Calculated properties

The reaction NH3(g) → NH2* + H* (dissociative adsorption) at two neighbouring rebonded atoms at a step's foot (bare Si and bare Si) on stepped Si(001)-(2×1) with rebonded SB steps, H-terminated except at the reaction site (cell cross-section 4.73 nm² parallel to the surface) was studied in HSE06-D3(BJ)//r2SCAN+rVV10 (remark: not checked against measurements), where its adsorption energy before reaction (negative if bound) equals -1.38 eV and its reaction energy from separated reactants to product equals -2.50 eV.
W at the (10-13)[1-210] symmetric tilt grain boundary in hcp Ru (substituting for Ru, 1.5 solute atoms per nm²) was studied in PBEsol + Landauer transport (remark: the same calculation in r2SCAN missed its lab check on pure metals' clean boundaries; may not be converged), where its solute contribution to the specific grain boundary resistance equals 0.035 fΩ m², its RA equals 0.355 fΩ m², its average probability of electron reflection equals 38.3 % and its G/A (Landauer) equals 1.080 ×10¹⁵ S/m².
a two-atom system of uncharged Sr and Ag in free space (lowest state found, E(AB) − E(A) − E(B)) was studied in scalar-relativistic LDA (remark: not checked against measurements), where its energy relative to the separated atoms at R = 1.3 Å equals 52.27 eV, its energy relative to the separated atoms at R = 1.4 Å equals 34.08 eV, its energy relative to the separated atoms at R = 1.5 Å equals 22.22 eV, its energy relative to the separated atoms at R = 1.6 Å equals 14.30 eV, its energy relative to the separated atoms at R = 1.8 Å equals 5.559 eV and its energy relative to the separated atoms at R = 2 Å equals 1.592 eV.
An O atom (of a hydroxyl; neighbours Ga at 1.89 Å (which has 4 O), In at 2.30 Å (6 O), In at 2.46 Å (5 O); H at 0.980 Å; 0.98 Å from the defect) at interstitial H (charge -1; as a hydroxyl; nearest metals Ga at 2.4 Å, In at 2.6 Å, In at 2.7 Å, Ga at 2.8 Å and Ga at 2.9 Å) in amorphous oxide of In and Ga in the atomic ratio 1:1 was studied in LAK on r2SCAN geometries (remark: such values missed their lab check; a learned potential made the glass; the structure isn't a minimum in HSE06; metals trap two of the electrons, and in HSE06 such forms are almost never as stable as charge +1; includes a lasting rearrangement of the glass; the sign means little, as η is near 1), where its ¹⁷O NMR quadrupolar coupling parameter C_Q equals -5.31 MHz and its quadrupolar asymmetry equals 0.80.
Within DFT-HSE06, palladium ad-atom on a free-standing single sheet of hexagonal BN (remark: the conduction band edge is a weakly bound state; such values missed their lab check) is found to have an Ec − ε(+1/0) of 5.34 eV and an Ec − ε(0/-1) of 0.47 eV.
A H–O defect pair (H_i–O_i) in baddeleyite-type HfO2 (charge +1, at a 3-fold site of O, C1 symmetry, local vibrational mode: the 2nd highest of 4, a bend or wag of H across its bond to O) was studied in RPBE at r2SCAN's lattice, where its vibrational frequency in the harmonic approximation equals 886 1/cm.
The etch step (*Ge)2SiF2 + HF(g) + H2O(g) → (*Ge)SiF3 + *GeH + H2O(g) (HF breaking the Si-Ge back bond, with H2O as the proton's relay; once the site has reacted with 1 HF) on Si0.5Ge0.5(100) 2×1 with a single H bonded to each dimer atom (initial Si site coordination: 2 F at 1.60/1.60 Å + 2 Ge at 2.37/2.37 Å, A_cell = 1.22 nm²) was studied in rev-vdW-DF2//r2SCAN+rVV10 (remark: not checked against measurements; one random arrangement of the alloy), where its coadsorption energy of the two molecules before reaction (negative = bound) equals -0.74 eV, its reaction energy ΔE = E(separated products) − E(separated reactants) equals -0.97 eV, its energy of the adsorbed products relative to the separated reactants, before desorption equals -1.08 eV and its ΔE_des of the gaseous product equals 0.10 eV.
The reaction N (adatom) + P (top layer) → N (top layer) + P (adatom) (an adatom's exchange into the top layer) on InP(110) clean surface (cell cross-section 1.47 nm² parallel to the surface) was studied in transition-state theory on r2SCAN+rVV10 (remark: not checked against measurements; its electronic state is in doubt), where its log10 of the rate constant in s⁻¹ from an intermediate at 400 °C equals -2.7, its log10 of the rate constant in s⁻¹ from an intermediate at 550 °C equals 0.2 and its log10 of the rate constant in s⁻¹ from an intermediate at 700 °C equals 2.2.